Computed values

## hexagonal germanium dioxide, F<sub>O</sub>, M<sub>tot</sub> = 1 μ_B at q = 0, M<sub>tot</sub> = 0 μ_B at q = -1, metastable state at q = 0
DFT (r2SCAN) results
remark: one charge is never the lowest (negative U); it has rearranged away from the named sites
total mass-weighted distortion ΔQ (0/-1): 10.36 amu^½ Å
maximum atomic displacement between charge states 0 and -1: 0.92 Å

## amorphous In-Ga-Zn oxide (In:Ga:Zn = 2:3:1), O atom (bonded to 1 In, 1 Ga and 2 Zn; 3.19 Å from the defect) at interstitial H (charge -1; as a hydroxyl; nearest metals Ga at 2.4 Å, Ga at 2.8 Å, Zn at 2.8 Å, In at 2.9 Å and In at 3.1 Å)
LAK on r2SCAN geometries results
remark: such values missed their lab check; a learned potential made the glass; it may ionize in a larger cell; metals trap two of the electrons, and in HSE06 such forms are almost never as stable as charge +1; includes a lasting rearrangement of the glass
¹⁷O QCC (C_Q): -4.75 MHz

## TiSi2 (Cmcm), free-standing 4.96 nm thick (010) film, 36 atomic layers, both faces Si-terminated and cut 1.99 Å above the next Ti layer, 300 K, current along [100]
RPBE on rescaled r2SCAN geometries results
remark: not checked against measurements
ballistic electrical conductance per unit transverse length: 23.7 G₀/nm
Sharvin conductance per unit cross section G<sub>Sh</sub>/A: 0.367 ×10¹⁵ S/m²
ballistic conductance per unit area relative to bulk: 1.03
σ/σ<sub>bulk</sub> (same constant τ): 0.951

## single Ge adatom on 1L h-BN
r2SCAN+rVV10 results
adatom–B bond length (shortest) at the lowest-barrier diffusion transition state: 2.98 Å
adatom height at the transition state of the easiest hop, relative to the clean surface's outermost atom: 2.84 Å
Bader charge in the transition state (TS) of the easiest hop: 0.00 e
abs(μ<sub>spin</sub>) on the adatom (Hirshfeld, easiest-hop saddle): 1.78 μ_B

## NaCl-type Zn<sub>0.67</sub>Mg<sub>0.33</sub>O with sodium substituting for 8.33% of the cations and charge-balancing vacancies at 4.17% of the oxygen positions, 0 GPa, Zn<sub>28</sub>Mg<sub>16</sub>Na<sub>4</sub>O<sub>46</sub> quasirandom supercell, single configuration
r2SCAN+rVV10 results
effective coordination number (ECN) of O: 5.7
mean bond length of oxygen atoms: 2.109 Å

## non-crystalline Ga<sub>2</sub>O<sub>3</sub>, O atom (bonded to 3 Ga; 3.50 Å from the defect) at interstitial H (charge +1; as a hydroxyl; nearest metals Ga at 2.3 Å, Ga at 2.4 Å, Ga at 2.4 Å, Ga at 2.5 Å and Ga at 2.9 Å)
DFT (r2SCAN) results
remark: not checked against measurements; a learned potential made the glass; without the cell's charged background, about 0.2 eV higher per unit of positive charge; with the core hole its sign may differ
initial-state chemical shift of the O 1s binding energy from its mean in the defect-free film: 0.69 eV
initial-state O 1s core-level binding energy shift relative to the same atom in the defect-free structure: 0.25 eV

## SiCl<sub>4</sub> adsorbed on Si-terminated NiSi<sub>2</sub>(111) precovered with 5.2 Cl per nm², supercell area of 1.15 nm²
rev-vdW-DF2 results
remark: this method missed its lab check on clean surfaces
chemisorption or physisorption energy (negative if bound): -0.54 eV
ΔE<sub>ads</sub> relative to the clean surface (positive = weaker adsorption): -0.14 eV

## C at the Σ3 (111)[1-10] symmetric tilt grain boundary in bcc Ta, one solute atom per 0.76 nm²
DFT (r2SCAN) results
remark: not checked against measurements; the host has moments that may be an artifact
solute segregation energy at the fracture surface, lowest-energy site of both surfaces, relative to an interstitial site in bulk Ta (negative means attraction to the surface): -0.09 eV

## TiCl<sub>3</sub>F + HF → TiCl<sub>2</sub>F<sub>2</sub> + HCl (gas-phase protonolysis)
ωB97X-D3(BJ) results
first reactant's reacting Ti–Cl bond length: 2.16 Å
Mayer bond order (MBO) of the reactive Ti–Cl bond in the first reactant: 1.17
q(Ti) (Hirshfeld, reactant 1): 0.52 e
reacting H-F bond distance in reactant 2: 0.93 Å
Mayer bond index for the H-F bond that reacts in the second reactant: 0.97

## Si(111), with one H on each top Si atom, etch step (*Si)3Si(CH3) + HCl(g) → (*Si)2SiCl(CH3) + *SiH (HCl breaking the Si-Si back bond), 1.15 nm² cell
transition-state theory on HSE06-D3(BJ)//r2SCAN+rVV10 results
remark: r2SCAN+rVV10 missed its lab check on barriers; a lower path may exist
log10 of the reaction rate per free site in s⁻¹ from the gas phase at 1 Torr and 25 °C: -26.6
log10 of the reaction rate per free site in s⁻¹ from the gas phase at 1 Torr and 250 °C: -13.9
log10 of the reaction rate per free site in s⁻¹ from the gas phase at 1 Torr and 600 °C: -7.0
log10 k (k in s⁻¹, reaction from the adsorbed state, 25 °C): -20.6
log10 k (k in s⁻¹, reaction from the adsorbed state, 250 °C): -6.8

## Ge (germanium), (C<sub>Ge</sub>–Bi<sub>Ge</sub>) defect complex, at the experimental lattice parameters, charge state +1, C_3v symmetry
DFT (r2SCAN) results
average distance between the defect C and its 3 neighbouring Ge atoms in a supercell of 64 lattice sites sampled at a single k-point: 2.083 Å
total magnetic moment (spin contribution): 0 μ_B

## amorphous In-Ga-Zn oxide (In:Ga:Zn = 3:2:1), Ga atom (bonded to 4 O; 3.80 Å from the defect) at an O vacancy (charge 0; the missing O was bonded to 1 In, 1 Ga and 1 Zn; nearest metals Zn at 1.6 Å, Ga at 1.6 Å, In at 2.2 Å, Ga at 3.2 Å and Ga at 3.7 Å)
LAK on r2SCAN geometries results
remark: such values missed their lab check; a learned potential made the glass
⁷¹Ga quadrupolar coupling constant C_Q: -17.4 MHz

## amorphous In-Ga-Zn oxide (In:Ga:Zn = 1:4:1), Ga atom (bonded to 5 O; 2.86 Å from the defect) at an O vacancy holding two H (charge 0; as two H on metals; the missing O was bonded to 1 In, 1 Ga and 1 Zn; nearest metals Zn at 2.1 Å, Ga at 2.2 Å, In at 2.6 Å, Ga at 2.8 Å and Zn at 3.1 Å)
LAK on r2SCAN geometries results
remark: such values missed their lab check; a learned potential made the glass
⁷¹Ga quadrupolar coupling constant C_Q: -12.2 MHz

## MeOH adsorbed on fluorinated α-Al2O3(0001), with 5.1 terminal F and 5.1 bridging F per nm², coverage 0.73 per nm², intact
r2SCAN+rVV10 results
remark: not checked against measurements; a bond of the surface opens
E<sub>slab</sub>+ads − E<sub>slab</sub> − E<sub>ads</sub>,free: -1.62 eV

## surface reaction SiH<sub>3</sub>Cl_ad → SiH<sub>3</sub>_ad + Cl_ad on Si-terminated WSi<sub>2</sub>(112) (tetragonal phase) in the presence of 16.9 coadsorbed F per nm², supercell area of 1.24 nm²
optB88-vdW//rev-vdW-DF2 results
remark: not checked against measurements; the surface itself rearranges; the layer rearranges into a higher form than its reference, and a lower one may exist; the layer has a lower arrangement that the search missed; may include a further rebuilding of the surface
reaction energy for separately adsorbed reactants and products: 0.83 eV

## GaP (gallium phosphide), Ga<sub>P</sub>, spin magnetic moments of 3 and 2 μB in charge states +1 and 0, respectively
HISS results
remark: the spin is unsure
total mass-weighted distortion ΔQ (+1/0): 2.33 amu^½ Å
maximum atomic displacement between charge states +1 and 0: 0.11 Å

## aqueous F⁻-induced Si–Si bond cleavage in SiH<sub>3</sub>–SiH<sub>3</sub>, a cluster model for silicon, microsolvated with 1 extra H2O, 1 mol·L⁻¹ etchant, associative (via adduct)
ωB97M-V/SMD//B3LYP-D4 results
remark: this method missed its lab check; with so few waters the separated reactants lie too high, so the etchant seems too reactive
E<sub>elec</sub>(RC) rel. to isolated reactants: -19.0 kJ/mol
TS1 electronic energy relative to the free reactants (Si-F bond forms): -23.7 kJ/mol
electronic energy ΔE of the first intermediate (an adduct) with the separated reactants as zero: -26.8 kJ/mol
E<sub>el</sub>(INT2, bond cleaved, new group on the center) − E<sub>el</sub>(separated reactants): 9.0 kJ/mol
electronic energy of the third intermediate relative to the separated reactants, with the bond broken and a new group on the center: -0.5 kJ/mol
E<sub>el</sub>(TS4, H transfer) − E<sub>el</sub>(separated reactants): 7.6 kJ/mol

## amorphous InGaZn<sub>4</sub>O<sub>7</sub> capped with amorphous Al<sub>2</sub>O<sub>3</sub>, O atom (bonded to 3 Zn at 1.88 to 2.00 Å and 1 Sn at 2.24 Å; bonded to the added Sn; 6.1 Å into the amorphous InGaZn4O7 from the other interface) at Sn on Zn's site with added H (charge +1; 6.2 Å into the amorphous InGaZn4O7 from the interface) in a stack
r2SCAN ΔSCF on HSE06 geometries results
remark: atoms' shifts narrowly missed their lab check; one small model of the interface; includes a wider rearrangement of the stack
core-level shift (CLS) of O 1s from its mean binding energy inside the pristine (defect-free) amorphous InGaZn<sub>4</sub>O<sub>7</sub>: 0.63 eV

## Al<sub>7</sub>BN<sub>8</sub> (Cm), Ar<sub>i</sub>, atomically ordered alloy
DD-RSH-CAM results
nearest-neighbor Ar-Al distance (charge state +4): 2.39 Å
nearest-neighbor Ar-B distance (charge state 0): 1.88 Å
nearest-neighbor Ar-B distance (charge state -1): 1.98 Å
nearest-neighbor Ar-B distance (charge state -2): 2.02 Å

## CHCH(CH)O/Rh(100)
optB88-vdW//rev-vdW-DF2 results
remark: the same calculation in rev-vdW-DF2 missed its lab check
reaction energy to form it from the gases CH<sub>4</sub>, H<sub>2</sub>O and H<sub>2</sub>: 3.64 eV

## Ga-substituted wurtzite ZnO (cation-site fraction 8.33%) with compensating cation vacancies (cation-site fraction 4.17%), unstressed, one Zn<sub>42</sub>Ga<sub>4</sub>O<sub>48</sub> SQS, uniform polarity inversion across the flat-layer hexagonal state
DFT-PBEsol results
ferroelectric polarization P<sub>s</sub> along c, half of the total reversal 2P_s: 84.5 μC cm⁻²

## AlN (aluminum nitride), (Vac<sub>Al</sub>–Ga<sub>Al</sub>) defect complex, charge -3, atom: N with 2 Al at 1.78 Å and 1 Ga at 1.85 Å, 1.9 Å from the defect
r2SCAN ΔSCF results
remark: such values missed their lab check
binding-energy shift of the N 1s photoemission peak from its position in the defect-free material: -2.85 eV
initial-state contribution to the N 1s core-level shift relative to the perfect crystal: -2.62 eV
screening contribution to the N 1s binding-energy shift with respect to the pristine crystal: -0.23 eV

## InP (indium phosphide), Pd<sub>In</sub>, spin magnetic moments of 3 and 2 μB in charge states 0 and -1, respectively
hybrid DFT (HSE06) results
remark: the spin is unsure; such values missed their lab check
emission linewidth at 0 K for electron capture by the 0 charge state: 0.13 eV
emission FWHM at 0 K for hole capture in charge state -1: 0.13 eV

## NbSi<sub>2</sub> (niobium disilicide) (P6<sub>2</sub>22), freestanding nanowire (growth direction [2-1-10], diameter 1.08 nm), 30 atoms/cell, cell formula Nb<sub>10</sub>Si<sub>20</sub>
RPBE on rescaled r2SCAN geometries results
remark: not checked against measurements; partly reconstructed from the ideal cut
formation energy per atom relative to the parent bulk crystal at 0 K: 0.694 eV/atom
effective surface energy γ<sub>eff</sub> at 0 K (excess energy per nominal area): 2.02 J/m^2

## aqueous Ga(OH)F(H<sub>2</sub>O)-NHGa(OH)<sub>2</sub>(H<sub>2</sub>O) + OH⁻ reaction (Ga–N cleavage, GaN cluster model), 3 more waters included explicitly, 1 mol dm⁻³ etchant, proceeds by hydrolysis
LC-ωPBE-D3(BJ)/SMD//B3LYP-D4 results
remark: this method missed its lab check; the metal has fewer neighbors than in many solids, so may react far more easily than its film; the metal may hold too few waters; ωB97M-V's barriers on metals are below measured ones; forms with a further bridge, which can be much lower, were left out
activation free energy at 25 °C (largest rise from the reactants or any earlier minimum): 58.2 kJ/mol
decadic logarithm of the Eyring–Polanyi rate per bond in s⁻¹ at 25 °C with etchant at 1 mol dm⁻³: 2.6

## GaF3(01-12) at its sixfold site, reaction Ga(C2H5)* + 2 F* → Ga vacancy + GaF2(C2H5)(g) at a top Ga atom (originally bonded to 6 F), 2.01 nm² cell
ωB97M-V//r2SCAN+rVV10 results
remark: not checked against measurements; a state may be metastable
etch product desorption energy: 4.22 eV

## GaN (gallium nitride), (Mg<sub>Ga</sub>–Be<sub>Ga</sub>) defect complex, charge -1, spin 1/2, about C1 symmetry, nucleus: Ga with 4 N at 1.94 to 1.96 Å, 3.43 Å from the atom with the most spin
hybrid DFT (HSE06) results
remark: the isotropic part lacks core polarization
⁶⁹Ga principal hyperfine coupling constant (smallest in magnitude): -18.9 MHz
⁶⁹Ga principal hyperfine coupling constant (second largest in magnitude): -20.3 MHz
⁶⁹Ga A-tensor eigenvalue of largest magnitude: -20.9 MHz

## amorphous InZnO_x (In/Zn = 1/1), O atom (neighbours Zn at 1.93 Å (which has 4 O), In at 2.07 Å (6 O), In at 2.08 Å (6 O), In at 2.29 Å (6 O)), quenched sample no. 7, free of defects, convolved with a 1 eV broadening function, energies calibrated on the observed peak of ZnO
LAK with a full core hole on r2SCAN geometries results
remark: such values missed their lab check; a learned potential made the glass
leading-edge position of the O K-edge XAS at σ<sub>abs</sub> = 0.25 Mb: 532.02 eV
centroid energy of the O K-edge absorption spectrum between 528 and 548 eV: 538.71 eV
energy position of peak 1 of 4 in the O K-edge X-ray absorption near-edge structure: 533.3 eV
absorption peak position E<sub>peak</sub> at the O K edge (peak 2 of 4): 537.2 eV
E<sub>peak</sub> (O K-edge absorption, peak 3 of 4): 539.9 eV
E<sub>peak</sub> (O K-edge XAS, peak 4 of 4): 542.3 eV

## near-interface O interstitial in HfO<sub>2</sub>/Ge(001), 1.1 Å into the Ge from interface 1, the upper (001) face of Ge against HfO2, bonded to 2 Ge at charge +2, bonded to 1 Ge + 1 Hf at charge -2
DFT (r2SCAN) results
remark: one site in one model; one charge is only metastable; includes a wider rearrangement of the stack; not converged with the cell's size; the same calculation in HSE06 missed its lab check
thermodynamic transition level ε(+2/+1) relative to the Ge valence band maximum: 0.56 eV
thermodynamic transition level ε(+1/0) relative to the Ge valence band maximum: -0.30 eV

## P63mc GaN containing 2.7×10²¹ cm⁻³ of Zr_Ga substitutional defects (6.25% of Ga sites), neutral dopants arranged periodically, fixed undoped r2SCAN cell, without spin-orbit interaction
TASK on r2SCAN geometries results
remark: the same calculation in HSE06 missed its lab check; dopant states pin the Fermi level, so the carrier count is an estimate
ΔE<sub>BM</sub> (pristine host, rigid-band model, equal electron density): 1.730 eV
electron optical mass (pristine host, rigid-band model, same carrier concentration): 0.487 m_e
bare plasma frequency ω<sub>p</sub> of the pristine host under rigid-band n-type doping to the same carrier density: 2.12 eV

## Ir (Fm-3m), Ti on Ir's site at the 1/2⟨110⟩ 60° dislocation, Burgers vector 1/2⟨110⟩, line along ⟨110⟩, glide plane (111), one defect per 8.1 Å of line
DFT-PBEsol results
distance from the dislocation core center to the most stable site: 2.1 Å
excess Voronoi volume of the lowest-energy site, evaluated in the undecorated dislocation core: 4.3 %

## a rearranged form of bare monoclinic HfO2(001), after adsorbing 11.4 HBr per nm², 1.05 nm² cell
r2SCAN+rVV10 results
remark: a rebuilt layer, which a real surface needn't reach
mean Bader charge of added Br bonded to 1 Hf: -0.61 e
⟨d(Br–Hf)⟩ for added Br bonded to 1 Hf: 2.589 Å